monoclinic Mn5NiSi6 (space group P21/m) / DFT-r2SCAN / magnetization M 0.0 μB/atom
orthorhombic Li2BON (space group Pmmn) / DFT-HSE06 / calculated bandgap energy 4.9 eV
monoclinic CuCoIn2Se5 (space group Pc) / r²SCAN+rVV10 / largest site-resolved magnetic moment 2.25 μ_B / saturation magnetisation μ_0M_s 0.00 T / magnitude of the spin polarization at the Fermi level 0.00 % / E(lowest non-FM order) − E(FM) -49 meV per magnetic atom
monoclinic MgFeInO4 (space group P21/m) / r²SCAN+U / calculated E_g (direct) 2.90 eV